Calculated properties

Calculations on the reaction N-H* + SiH3Me → N-SiH2Me* + H2 (first ligand exchange) on (0001) surface of β-Si₃N₄ covered with NH₂ (6.0 nm⁻²) and NH (6.0 nm⁻²) (in-plane supercell area of 1.50 nm²) with r2SCAN+rVV10 (remark: charges from the smooth valence density) yield a Bader atomic charge on the reacting N centre at the saddle point of -1.89 e and a Bader atomic charge on the reacting Si centre at the saddle point of 2.73 e.